Calculated properties

r2SCAN+rVV10 on r2SCAN geometries run on an extra Na atom in amorphous TiSi2O6, Fermi level at mid-gap (remark: not checked against measurements; a learned potential made the glass) finished: most stable charge state = 1 e
HSE06 on r2SCAN geometries run on amorphous In-Ga-Zn-O (In:Ga:Zn = 2:2:1), Zn atom (bonded to 5 O at 1.89 to 2.29 Å), defect-free, quenched sample 4 (remark: such values missed their lab check; a learned potential made the glass; the sign means little, as η is near 1) finished: quadrupole coupling C_Q of ⁶⁷Zn = 24.1 MHz
r2SCAN run on indium zinc oxide (amorphous, 1 In per 1 Zn), Zn atom (bonded to 4 O; 3.38 Å from the defect) at an O vacancy (charge +2; the missing O was bonded to 1 In and 3 Zn; nearest metals Zn at 2.0 Å, Zn at 2.2 Å, Zn at 2.5 Å, In at 2.6 Å and Zn at 3.4 Å) (remark: not checked against measurements; a learned potential made the glass; without the cell's charged background, about 0.2 eV higher per unit of positive charge; with the core hole its sign may differ) finished: initial-state Zn 1s binding-energy shift (relative to its element's mean in the defect-free film) = 0.16 eV, initial-state Zn 1s binding-energy shift (relative to the same atom without the defect) = -0.05 eV
LAK on r2SCAN geometries run on amorphous In-Ga-Zn-O (In:Ga:Zn = 2:3:1), Ga atom (bonded to 4 O; 3.56 Å from the defect) at interstitial H (charge -1; as a hydroxyl; nearest metals Zn at 2.5 Å, Ga at 2.5 Å, Ga at 2.6 Å, Ga at 2.8 Å and Ga at 3.2 Å) (remark: such values missed their lab check; a learned potential made the glass; metals trap two of the electrons, and in HSE06 such forms are almost never as stable as charge +1) finished: quadrupole coupling C_Q of ⁷¹Ga = 6.4 MHz
r2SCAN run on cubic tantalum (#229), in tension along [110], other stresses relaxed (remark: past the first instability in r2SCAN) finished: true tensile stress (at 40% tensile strain) = 34.7 GPa
ωB97M-V//r2SCAN+rVV10 run on a-Al₂O₃ with a surface OH coverage of 7.2 per nm², reaction O-H* + Ru(tmm)(CO)3 → O-Ru(CO)3(tmm·H)* (Ru(tmm)(CO)3 = tricarbonyl(trimethylenemethane)ruthenium) at a full inhibitor layer of bis(dimethylamino)dimethylsilane (bound by SiMe2(NMe2)2 + H* → SiC4H12N* + C2H7N; 1.8 per nm²), less one molecule per cell,, 1.11 nm² cell (remark: not checked against measurements; one patch of a glass that a learned potential made; the slab has a lower form) finished: reaction energy (from the separated reactants to the adsorbed products) = -0.25 eV
TASK on r2SCAN geometries run on In-doped Si (Fd-3m, 3.12 at.% substitutional In, 1.5×10²¹ cm⁻³), periodic array of neutral dopants, at the undoped r2SCAN lattice, no spin-orbit coupling (remark: the same calculation in HSE06 missed its lab check; the mass is rough, as the band is strongly mixed) finished: optical effective mass of the holes = 0.368 m_e, unscreened plasma energy = 2.41 eV
PBEsol on HSE06 geometries run on monoclinic HZO (#7), H-F pair (Hᵢ–F_O), polar orthorhombic phase, Hf and Zr in alternate (001) planes, charge -1, spin 1/2, on the O site with 1 Hf and 2 Zr at a mean 2.11 Å, about C1 symmetry, nucleus: O with 2 Hf at 2.11 to 2.22 Å and 2 Zr at 2.15 to 2.27 Å, 2.15 Å from the atom with the most spin (remark: this charge is never the stable one) finished: isotropic ¹⁷O hyperfine coupling a = -0.27 MHz, axial ¹⁷O hyperfine coupling b (A∥ = a + 2b) = -2.94 MHz, quadrupole coupling eQVzz/h of ¹⁷O = -1.30 MHz, net spin on the atom (in its Voronoi cell) = 0.041 electrons
r2SCAN run on Si dangling bond (backed by two Si and one O) with added H near the interface of SiO2 on Si(001) (model 3), 0.8 Å into the Si from interface 2 (remark: one site in one model; a lower structure may be missing; the same calculation in HSE06 missed its lab check) finished: binding energy (positive if bound) relative to interstitial H 8.3 Å into the Si (Fermi level at the VBM of Si) = 1.82 eV, binding energy (positive if bound) relative to interstitial H 8.3 Å into the Si (Fermi level at mid-gap of Si) = 2.48 eV, binding energy (positive if bound) relative to interstitial H 8.3 Å into the Si (Fermi level at the CBM of Si) = 2.43 eV
r2SCAN ΔSCF on r2SCAN+rVV10 geometries run on pristine Ir(111), N atom (in C2H6N; bonded to 2 C, and to 2 Ir of the surface) of the adsorbed product of the step Hf(NMe2)4 → Hf(NMe2)3* + NMe2*, coverage 0.98 per nm² (remark: not checked against measurements; the product may have lower forms) finished: core-level N 1s binding-energy shift (relative to N bonded to 2 C and Hf in gaseous Hf(NMe2)4, after adding the adsorbate-free surface's work function) = 1.27 eV, initial-state part of the N 1s shift (relative to N bonded to 2 C and Hf in gaseous Hf(NMe2)4, after adding the adsorbate-free surface's work function) = 4.18 eV, final-state (screening) part of the N 1s shift (relative to N bonded to 2 C and Hf in gaseous Hf(NMe2)4, after adding the adsorbate-free surface's work function) = -2.91 eV
PBEsol on r2SCAN+rVV10 geometries run on polar Pca2_1 Hf₀.₅Zr₀.₅O₂(111) slab between the (0001) faces of two ruthenium electrodes shorted together, 6 cation planes thick, ordered alloy, hcp Ru strained to fit the film, abrupt single-domain model, polarization counted from cubic fluorite, with Si in place of all the outermost cations at its top interface, polarized toward the top interface (remark: not checked against measurements; the film became distorted at an interface) finished: shift of the top interface's electron barrier from the stoichiometric interface's = 0.26 eV
HSE06 run on 4H-silicon carbide, O-N pair (Oᵢ–Nᵢ), 4H polytype, charge +2, spin 1/2, about Cs symmetry, nucleus: Si with 4 C at 1.86 to 1.97 Å, 2.81 Å from the atom with the most spin, mean of 2 alike finished: net spin on the atom (in its Voronoi cell) = 0.044 electrons, net s spin on the atom (in its PAW sphere) = 0.005 electrons, net p spin on the atom (in its PAW sphere) = 0.025 electrons, net d spin on the atom (in its PAW sphere) = 0.005 electrons
LAK + defect scattering theory run on cubic aluminum (#225), substitutional Si atom (Si_Al) finished: residual resistivity in the dilute limit = 0.719 μΩ cm per at.%
r2SCAN+rVV10 run on trisilylamine adsorbed on hydroxylated bixbyite Y2O3(111), with 3.1 bridging OH per nm², coverage 0.52 per nm², intact finished: net Bader charge on the adsorbate = 0.05 e, vacuum level shift on adsorption = 1.02 eV
LAK on r2SCAN geometries run on P63mc 4H-SiC with 0.781% substitution of Si by Al (3.8×10²⁰ cm⁻³), periodic array of neutral dopants, site beside 4 C (hexagonal), at the undoped r2SCAN lattice, site symmetry 3m, no spin-orbit coupling (remark: not checked against measurements; another form is close in energy, and other methods may prefer it) finished: spectral weight kept by the unfolded band (at the Fermi surface) = 69 %, share of the band on Al (at the Fermi surface) = 2.0 %, share of the band on the replaced atom before doping (at the Fermi surface) = 0.2 %
PBEsol (partly with r2SCAN force constants) + T-matrix and Boltzmann transport run on ZnInGaO4 (R3m), Sb on Ga's site, ordered model, charge +2, no free-carrier scattering, 1e20 defects/cm³, averaged over directions (remark: the same calculation in r2SCAN missed its lab check on dopants that give free carriers; the defect's scattering is probably a little low; the real, disordered material conducts heat much less well) finished: lattice thermal conductivity at 200 K = 33.7 W/(m K), lattice thermal conductivity at 400 K = 14.7 W/(m K), lattice thermal conductivity at 600 K = 9.41 W/(m K)